{"formula": "Sc6Ga2CN7", "sg": "Cm", "case": "closely spaced impurity pair", "xc": "r2SCAN meta-GGA", "shortest C···C pair distance d_min [Å]": 2.096}
{"formula": "Zr4Nb2CN5", "sg": "P3m1", "case": "widely separated impurity pair", "xc": "r2SCAN meta-GGA", "shortest C···C pair distance d_min [Å]": 4.550}